Relaxed structures from a DFT study of MoF5 adsorbed on Mo(110) precovered with 10.7 O per nm²

They can include metastable forms and reference structures, such as a clean host or a free molecule. Learned potentials proposed many of the starting structures, and made any amorphous part.

A slab (F5Mo65O12, net moment 1.4 μB), relaxed in rev-vdW-DF2 with the first 32 atoms held:
82
Lattice="10.9074 0 0 -3.6358 10.2836 0 0 0 25" pbc="T T F"
Mo 0 0 6
Mo 2.727 0 6
Mo 5.454 0 6
Mo 8.181 0 6
Mo -0.909 2.571 6
Mo 1.818 2.571 6
Mo 4.545 2.571 6
Mo 7.272 2.571 6
Mo -1.818 5.142 6
Mo 0.909 5.142 6
Mo 3.636 5.142 6
Mo 6.363 5.142 6
Mo -2.727 7.713 6
Mo 0 7.713 6
Mo 2.727 7.713 6
Mo 5.454 7.713 6
Mo 0.909 1.285 8.226
Mo 3.636 1.285 8.226
Mo 6.363 1.285 8.226
Mo 9.089 1.285 8.226
Mo 0 3.856 8.226
Mo 2.727 3.856 8.226
Mo 5.454 3.856 8.226
Mo 8.181 3.856 8.226
Mo -0.909 6.427 8.226
Mo 1.818 6.427 8.226
Mo 4.545 6.427 8.226
Mo 7.272 6.427 8.226
Mo -1.818 8.998 8.226
Mo 0.909 8.998 8.226
Mo 3.636 8.998 8.226
Mo 6.363 8.998 8.226
Mo 0.932 5.13 10.43
Mo -0.895 10.282 10.439
Mo 5.469 0.002 10.472
Mo -0.884 2.568 10.471
Mo 1.836 2.567 10.454
Mo 4.546 2.569 10.462
Mo 7.284 2.559 10.482
Mo -1.789 5.127 10.464
Mo 3.632 5.136 10.481
Mo 6.367 5.125 10.458
Mo -2.688 7.676 10.478
Mo 0.007 7.69 10.456
Mo 2.739 7.702 10.471
Mo 5.484 7.688 10.5
Mo -3.597 10.26 10.493
Mo 4.585 10.261 10.482
Mo 0.951 1.152 12.648
Mo 8.205 3.726 12.648
Mo -0.027 3.775 12.648
Mo -0.817 6.384 12.649
Mo 1.016 9.065 12.62
Mo 9.158 1.142 12.721
Mo 6.433 1.235 12.728
Mo 3.638 1.329 12.733
Mo 5.458 3.82 12.727
Mo 2.723 3.85 12.662
Mo 7.385 6.223 12.734
Mo 4.661 6.391 12.717
Mo 1.863 6.502 12.665
Mo -1.59 8.962 12.736
Mo 3.792 8.978 12.731
Mo 6.489 8.855 12.781
O 9.54 2.842 13.848
O -2.297 7.417 13.822
O 2.289 8.134 13.833
O 10.513 0.209 13.886
O 2.27 0.286 13.895
O 7.743 0.309 13.938
O 4.974 0.355 13.871
O 6.813 2.904 13.878
O 4.019 2.95 13.903
O 5.97 5.46 13.921
O 5.091 8.01 13.936
O 2.972 5.509 14.099
F 1.31 3.592 14.442
F 0.473 6.238 14.481
Mo 1.969 5.226 15.754
F 0.407 4.749 16.602
F 2.507 6.768 16.619
F 3.195 4.187 16.667

A slab (F5Mo65O12), relaxed in rev-vdW-DF2 with the first 32 atoms held:
82
Lattice="10.9074 0 0 -3.6358 10.2836 0 0 0 25" pbc="T T F"
Mo 0 0 6
Mo 2.727 0 6
Mo 5.454 0 6
Mo 8.181 0 6
Mo -0.909 2.571 6
Mo 1.818 2.571 6
Mo 4.545 2.571 6
Mo 7.272 2.571 6
Mo -1.818 5.142 6
Mo 0.909 5.142 6
Mo 3.636 5.142 6
Mo 6.363 5.142 6
Mo -2.727 7.713 6
Mo 0 7.713 6
Mo 2.727 7.713 6
Mo 5.454 7.713 6
Mo 0.909 1.285 8.226
Mo 3.636 1.285 8.226
Mo 6.363 1.285 8.226
Mo 9.089 1.285 8.226
Mo 0 3.856 8.226
Mo 2.727 3.856 8.226
Mo 5.454 3.856 8.226
Mo 8.181 3.856 8.226
Mo -0.909 6.427 8.226
Mo 1.818 6.427 8.226
Mo 4.545 6.427 8.226
Mo 7.272 6.427 8.226
Mo -1.818 8.998 8.226
Mo 0.909 8.998 8.226
Mo 3.636 8.998 8.226
Mo 6.363 8.998 8.226
Mo 2.742 0.039 10.425
Mo -2.682 7.689 10.448
Mo 0.009 7.741 10.411
Mo 4.547 10.215 10.432
Mo -0.87 2.534 10.457
Mo 7.288 2.518 10.459
Mo 1.795 2.595 10.514
Mo 4.538 2.581 10.469
Mo -1.773 5.113 10.479
Mo 3.64 5.126 10.475
Mo 6.4 5.084 10.482
Mo 0.897 5.174 10.481
Mo 5.499 7.645 10.47
Mo 2.73 7.691 10.477
Mo -3.599 10.256 10.515
Mo 1.827 10.274 10.47
Mo -1.596 9.181 12.627
Mo 9.115 0.895 12.653
Mo 6.431 1.194 12.727
Mo 3.68 1.383 12.688
Mo 8.306 3.476 12.657
Mo 5.548 3.739 12.742
Mo 2.76 3.959 12.73
Mo 7.411 6.093 12.703
Mo 4.68 6.34 12.724
Mo 1.855 6.541 12.673
Mo -0.861 6.711 12.679
Mo 6.571 8.657 12.732
Mo 3.806 8.906 12.692
Mo 0.978 9.099 12.663
Mo 0.03 4.138 12.782
Mo 0.749 1.504 12.894
O -0.858 2.508 13.653
O -2.671 7.736 13.679
O 10.485 0.028 13.836
O 2.177 0.532 13.817
O -1.69 5.103 13.754
O 7.714 0.208 13.933
O 4.951 0.362 13.885
O 6.884 2.802 13.922
O 4.033 2.997 13.916
O 6.002 5.367 13.925
O 3.174 5.607 13.852
O 5.093 7.947 13.908
F 2.265 8.19 14.099
F 1.222 3.893 14.633
Mo -0.113 5.484 15.137
F 1.402 6.242 15.859
F -1.128 6.879 15.851
F -1.036 4.132 16.011

A slab (F5Mo65O12, net moment 0.7 μB), relaxed in rev-vdW-DF2 with the first 32 atoms held:
82
Lattice="10.9074 0 0 -3.6358 10.2836 0 0 0 25" pbc="T T F"
Mo 0 0 6
Mo 2.727 0 6
Mo 5.454 0 6
Mo 8.181 0 6
Mo -0.909 2.571 6
Mo 1.818 2.571 6
Mo 4.545 2.571 6
Mo 7.272 2.571 6
Mo -1.818 5.142 6
Mo 0.909 5.142 6
Mo 3.636 5.142 6
Mo 6.363 5.142 6
Mo -2.727 7.713 6
Mo 0 7.713 6
Mo 2.727 7.713 6
Mo 5.454 7.713 6
Mo 0.909 1.285 8.226
Mo 3.636 1.285 8.226
Mo 6.363 1.285 8.226
Mo 9.089 1.285 8.226
Mo 0 3.856 8.226
Mo 2.727 3.856 8.226
Mo 5.454 3.856 8.226
Mo 8.181 3.856 8.226
Mo -0.909 6.427 8.226
Mo 1.818 6.427 8.226
Mo 4.545 6.427 8.226
Mo 7.272 6.427 8.226
Mo -1.818 8.998 8.226
Mo 0.909 8.998 8.226
Mo 3.636 8.998 8.226
Mo 6.363 8.998 8.226
Mo -1.807 5.132 10.444
Mo 0.927 5.126 10.437
Mo -2.721 7.706 10.448
Mo -0.898 2.569 10.482
Mo 1.818 2.57 10.469
Mo 4.558 2.554 10.477
Mo 7.293 2.562 10.477
Mo 3.631 5.127 10.454
Mo 6.381 5.144 10.466
Mo 0.028 7.707 10.464
Mo 2.77 7.681 10.491
Mo 5.489 7.686 10.453
Mo -3.601 10.272 10.466
Mo -0.887 10.266 10.49
Mo 1.858 10.262 10.491
Mo 4.592 10.253 10.5
Mo -0.93 6.412 12.492
Mo 5.441 3.721 12.637
Mo 7.252 6.377 12.638
Mo 3.734 1.238 12.741
Mo 6.484 1.151 12.74
Mo 9.199 1.231 12.737
Mo 1.03 1.288 12.718
Mo -0.027 3.824 12.725
Mo 2.724 3.783 12.722
Mo 8.137 3.81 12.713
Mo 4.573 6.203 12.713
Mo 1.844 6.371 12.709
Mo -1.65 9.018 12.72
Mo 1.128 8.989 12.698
Mo 6.635 9.011 12.704
Mo 3.863 8.861 12.761
O 5.603 7.621 13.747
O 7.826 0.215 13.907
O 2.318 0.325 13.91
O 5.069 0.296 13.926
O 10.544 0.295 13.91
O 6.754 2.845 13.863
O 1.294 2.914 13.923
O 4.086 2.883 13.897
O 9.468 2.897 13.894
O 3.179 5.43 13.903
O 2.404 8.004 13.875
O 0.251 5.643 13.998
F -0.367 8.301 14.318
F 7.966 5.414 14.426
Mo -1.098 6.387 15.293
F -2.436 7.603 15.722
F -1.318 4.837 16.254
F 0.329 6.919 16.348

A slab (F5Mo65O12), relaxed in rev-vdW-DF2 with the first 32 atoms held:
82
Lattice="10.9074 0 0 -3.6358 10.2836 0 0 0 25" pbc="T T F"
Mo 0 0 6
Mo 2.727 0 6
Mo 5.454 0 6
Mo 8.181 0 6
Mo -0.909 2.571 6
Mo 1.818 2.571 6
Mo 4.545 2.571 6
Mo 7.272 2.571 6
Mo -1.818 5.142 6
Mo 0.909 5.142 6
Mo 3.636 5.142 6
Mo 6.363 5.142 6
Mo -2.727 7.713 6
Mo 0 7.713 6
Mo 2.727 7.713 6
Mo 5.454 7.713 6
Mo 0.909 1.285 8.226
Mo 3.636 1.285 8.226
Mo 6.363 1.285 8.226
Mo 9.089 1.285 8.226
Mo 0 3.856 8.226
Mo 2.727 3.856 8.226
Mo 5.454 3.856 8.226
Mo 8.181 3.856 8.226
Mo -0.909 6.427 8.226
Mo 1.818 6.427 8.226
Mo 4.545 6.427 8.226
Mo 7.272 6.427 8.226
Mo -1.818 8.998 8.226
Mo 0.909 8.998 8.226
Mo 3.636 8.998 8.226
Mo 6.363 8.998 8.226
Mo 2.739 0.009 10.449
Mo 3.648 5.132 10.446
Mo -2.68 7.692 10.447
Mo 0.008 7.728 10.445
Mo 4.55 10.236 10.446
Mo -0.854 2.545 10.491
Mo 7.307 2.54 10.476
Mo 1.798 2.574 10.526
Mo 4.535 2.575 10.463
Mo -1.801 5.131 10.455
Mo 6.372 5.105 10.451
Mo 0.903 5.168 10.465
Mo 2.737 7.702 10.469
Mo 5.502 7.663 10.466
Mo -3.597 10.265 10.518
Mo 1.837 10.28 10.455
Mo 8.272 3.643 12.6
Mo 1.878 6.499 12.611
Mo 9.094 0.945 12.674
Mo 6.407 1.213 12.729
Mo 3.7 1.327 12.674
Mo 5.507 3.736 12.704
Mo 2.753 3.933 12.739
Mo 0.055 4.089 12.72
Mo 7.284 6.134 12.689
Mo 4.612 6.362 12.704
Mo -0.93 6.577 12.719
Mo 6.565 8.756 12.709
Mo 3.798 8.927 12.681
Mo 0.988 9.047 12.694
Mo -1.604 9.15 12.664
Mo 0.697 1.522 13.113
O 9.799 2.63 13.675
O 8.168 7.68 13.664
O 2.192 0.482 13.849
O 10.454 0.105 13.93
O 7.684 0.219 13.93
O 4.971 0.347 13.886
O 6.898 2.843 13.864
O 4.048 2.95 13.903
O 5.941 5.37 13.905
O 3.146 5.588 13.869
O 5.069 7.977 13.884
O 1.343 3.182 13.994
F 2.173 8.101 14.229
F -0.567 5.332 14.465
Mo 0.163 7.384 15.061
F 1.417 6.288 15.866
F -1.453 7.192 15.918
F 0.32 9.052 15.863

A slab (F5Mo65O12, net moment 0.4 μB), relaxed in rev-vdW-DF2 with the first 32 atoms held:
82
Lattice="10.9074 0 0 -3.6358 10.2836 0 0 0 25" pbc="T T F"
Mo 0 0 6
Mo 2.727 0 6
Mo 5.454 0 6
Mo 8.181 0 6
Mo -0.909 2.571 6
Mo 1.818 2.571 6
Mo 4.545 2.571 6
Mo 7.272 2.571 6
Mo -1.818 5.142 6
Mo 0.909 5.142 6
Mo 3.636 5.142 6
Mo 6.363 5.142 6
Mo -2.727 7.713 6
Mo 0 7.713 6
Mo 2.727 7.713 6
Mo 5.454 7.713 6
Mo 0.909 1.285 8.226
Mo 3.636 1.285 8.226
Mo 6.363 1.285 8.226
Mo 9.089 1.285 8.226
Mo 0 3.856 8.226
Mo 2.727 3.856 8.226
Mo 5.454 3.856 8.226
Mo 8.181 3.856 8.226
Mo -0.909 6.427 8.226
Mo 1.818 6.427 8.226
Mo 4.545 6.427 8.226
Mo 7.272 6.427 8.226
Mo -1.818 8.998 8.226
Mo 0.909 8.998 8.226
Mo 3.636 8.998 8.226
Mo 6.363 8.998 8.226
Mo 1.84 2.529 10.433
Mo -0.907 10.28 10.421
Mo 7.254 10.262 10.449
Mo 5.455 0.008 10.459
Mo -0.862 2.539 10.496
Mo 4.525 2.577 10.467
Mo 7.275 2.558 10.484
Mo -1.761 5.118 10.493
Mo 0.971 5.106 10.473
Mo 3.67 5.135 10.475
Mo 6.381 5.143 10.467
Mo -2.707 7.699 10.479
Mo 0.019 7.709 10.489
Mo 2.746 7.704 10.49
Mo 5.452 7.719 10.47
Mo 4.561 10.272 10.467
Mo 0.905 0.994 12.646
Mo 6.346 1.274 12.584
Mo 8.327 3.849 12.641
Mo 3.552 1.272 12.652
Mo 0.239 3.731 12.669
Mo 2.889 4.018 12.729
Mo 1.91 6.42 12.678
Mo 7.381 6.388 12.717
Mo 4.703 6.468 12.717
Mo -1.828 8.899 12.658
Mo 6.376 8.921 12.721
Mo 0.844 8.992 12.668
Mo 9.067 1.254 12.774
Mo 5.666 3.893 12.797
Mo -0.719 6.28 12.754
Mo 3.597 9.021 12.756
O 1.951 2.495 13.644
O 4.965 2.274 13.773
O 9.653 2.935 13.817
O -0.483 7.974 13.848
O 7.584 0.424 13.9
O 8.731 5.419 13.873
O 5.996 5.465 13.938
O 3.242 5.551 13.911
O 7.741 8.002 13.883
O 2.155 8.06 13.858
O 4.941 8.092 13.934
O 10.382 0.327 14.114
F -2.062 10.11 15.588
F 0.422 2.138 15.942
Mo 10.751 0.376 16.108
F 6.549 8.908 16.249
F 9.027 0.988 16.392
F 0.276 0.394 17.906

A slab (Mo64O12), relaxed in rev-vdW-DF2 with the first 32 atoms held:
76
Lattice="10.9074 0 0 -3.6358 10.2836 0 0 0 25" pbc="T T F"
Mo 0 0 6
Mo 2.727 0 6
Mo 5.454 0 6
Mo 8.181 0 6
Mo -0.909 2.571 6
Mo 1.818 2.571 6
Mo 4.545 2.571 6
Mo 7.272 2.571 6
Mo -1.818 5.142 6
Mo 0.909 5.142 6
Mo 3.636 5.142 6
Mo 6.363 5.142 6
Mo -2.727 7.713 6
Mo 0 7.713 6
Mo 2.727 7.713 6
Mo 5.454 7.713 6
Mo 0.909 1.285 8.226
Mo 3.636 1.285 8.226
Mo 6.363 1.285 8.226
Mo 9.089 1.285 8.226
Mo 0 3.856 8.226
Mo 2.727 3.856 8.226
Mo 5.454 3.856 8.226
Mo 8.181 3.856 8.226
Mo -0.909 6.427 8.226
Mo 1.818 6.427 8.226
Mo 4.545 6.427 8.226
Mo 7.272 6.427 8.226
Mo -1.818 8.998 8.226
Mo 0.909 8.998 8.226
Mo 3.636 8.998 8.226
Mo 6.363 8.998 8.226
Mo -1.776 5.127 10.429
Mo 6.37 5.144 10.448
Mo 0.018 7.689 10.45
Mo 8.174 7.708 10.447
Mo -0.886 2.565 10.479
Mo 1.819 2.569 10.477
Mo 4.554 2.558 10.481
Mo 7.295 2.566 10.481
Mo 0.932 5.122 10.458
Mo 3.631 5.142 10.471
Mo 2.766 7.676 10.473
Mo 5.473 7.69 10.47
Mo -3.624 10.269 10.483
Mo -0.898 10.267 10.465
Mo 1.848 10.259 10.495
Mo 4.592 10.261 10.488
Mo 5.442 3.772 12.641
Mo -0.913 6.445 12.573
Mo 7.366 6.358 12.555
Mo -1.649 9.001 12.629
Mo 1.041 8.989 12.648
Mo 6.467 1.183 12.734
Mo 9.191 1.221 12.72
Mo 1.017 1.277 12.721
Mo 3.716 1.252 12.74
Mo 2.724 3.784 12.72
Mo 8.133 3.803 12.67
Mo 1.827 6.414 12.724
Mo 3.812 8.942 12.706
Mo -0.047 3.851 12.751
Mo 4.605 6.249 12.794
Mo 6.533 8.959 12.8
O 6.019 7.286 13.817
O 2.364 8.058 13.843
O 2.322 0.253 13.889
O 5.029 0.277 13.896
O 7.798 0.253 13.911
O 10.534 0.258 13.909
O 1.294 2.911 13.923
O 4.085 2.896 13.897
O 6.748 2.88 13.859
O 9.44 2.911 13.886
O 3.181 5.456 13.903
O 0.321 5.572 13.854
